DFT results

monoclinic La5B2N6 (space group C2/m) (r2SCAN-relaxed structure, b < c < a) was studied in LAK, where its ρ·λ (constant-MFP model, with ρ taken as 3/Tr σ) equals 69.1 ×10⁻¹⁶ Ω m².